Calculated properties

[SevenNet-0 (machine-learned potential)] ordered Sn0.5Si0.5O2 (space group Cmmm, #65), (010) facet, 9.7 Å film: E_surf = 1.14 J m-2
[GGA-PBEsol] rhombohedral antimony, (0001) facet, 14.7 Å film (remark: doubtful: the k-mesh, or the interpolation on it, may be too coarse): density of states N(E) averaged over approximately EF ± 0.2 eV = 0.129 states/eV per atom